Calculated properties

At the HSE06@PBE level, CdS in P63/mmc shows a calculated smallest valence-to-conduction band gap at the same k-point of 1.388 eV. In experiments on CdS (P63mc), the band gap is 2.42 eV (bulk).
According to GW (G₀W₀@PBE), HfSiO4 in I-4m2 (+1.5% biaxial strain parallel to (001)) has a calculated smallest valence-to-conduction band gap at the same k-point of 6.335 eV.